DFT results

Ta₃N₂S (P6₃/mmc, no. 194) | PBEsol | lowest zone-centre optic mode frequency (negative when imaginary): 51.41 cm-1
Mg₂NbPd₃ intermetallic (P4/mmm, no. 123), +2% biaxial strain in the (100) plane | HSE06 | lowest zone-centre optic mode frequency (negative when imaginary): 76.86 cm-1
hafnium gallium nitride Hf₂GaN (R3̄m, no. 166) | r2SCAN | lowest zone-centre optic mode frequency (negative when imaginary): 99.77 cm-1 | phonon-limited basal-plane resistivity at room temperature: 29.62 μΩ-cm | phonon-limited resistivity along the c axis at room temperature: 37.06 μΩ-cm | λ: 0.595 | electronic mean free path ℓ at room temperature: 5.394 nm
Sc3Ag2Zn (P4/mmm) | HSE06 | lowest zone-centre optic mode frequency (negative when imaginary): 81.55 cm-1